First-principles data

With r2SCAN meta-GGA, we obtain for RhYBa3O6 [R-3c, rhombohedral] a Ba RMS displacement per axis at 0 K of 0.035 Å, an Y RMS displacement per axis at 0 K of 0.034 Å, a Rh RMS displacement per axis at 0 K of 0.031 Å and an O RMS displacement per axis at 0 K of 0.058 Å. Calculations on TiW3 [Immm] with r2SCAN meta-GGA yield a Ti RMS displacement per axis at 0 K of 0.038 Å and a W RMS displacement per axis at 0 K of 0.026 Å. Calculations on La2Rh3Si5 [Ibam] with r2SCAN meta-GGA yield a La RMS displacement per axis at 0 K of 0.033 Å, a Rh RMS displacement per axis at 0 K of 0.036 Å and a Si RMS displacement per axis at 0 K of 0.050 Å. Calculations on Ba4SrF10 [I4/m] with r2SCAN meta-GGA yield a Ba RMS displacement per axis at 0 K of 0.037 Å, a Sr RMS displacement per axis at 0 K of 0.041 Å and a F RMS displacement per axis at 0 K of 0.066 Å. Calculations on Co3GdB2 [P6/mmm, hexagonal] with r2SCAN meta-GGA yield a Gd RMS displacement per axis at 0 K of 0.031 Å, a Co RMS displacement per axis at 0 K of 0.037 Å and a B RMS displacement per axis at 0 K of 0.058 Å. With r2SCAN meta-GGA, we obtain for Sc2GeSe [R-3m, rhombohedral] a Sc RMS displacement per axis at 0 K of 0.046 Å, a Ge RMS displacement per axis at 0 K of 0.039 Å and a Se RMS displacement per axis at 0 K of 0.040 Å. Calculations on OsNa3H7 [P42/mnm, tetragonal] with r2SCAN meta-GGA yield a Na RMS displacement per axis at 0 K of 0.075 Å, an Os RMS displacement per axis at 0 K of 0.035 Å and a H RMS displacement per axis at 0 K of 0.149 Å. With r2SCAN meta-GGA, we obtain for barium cadmium pyrophosphate [P-1, triclinic] a Ba RMS displacement per axis at 0 K of 0.039 Å, a Cd RMS displacement per axis at 0 K of 0.042 Å, a P RMS displacement per axis at 0 K of 0.042 Å and an O RMS displacement per axis at 0 K of 0.060 Å.